First-principles data

Within r2SCAN+rVV10, a surface Ru atom (bonded to 9 Ru, and to C and Si of the adsorbate; 0.2 Å above the adsorbate-free surface's top heavy atom) beside reacted SiMe3(NHSiMe3) (split into C5H16NSi2 (on Ru) and CH3 (on Ru)) on uncovered (0001) face of ruthenium (0.99 nm⁻² coverage) (remark: other products may be lower) is found to have a Ru-Ru bond length (min) of 2.65 Å, a largest bond length d(Ru–Ru) of 2.80 Å, a r(Ru_surf–C_ads) of 2.18 Å and a r(Ru_surf–Si_ads) of 2.44 Å.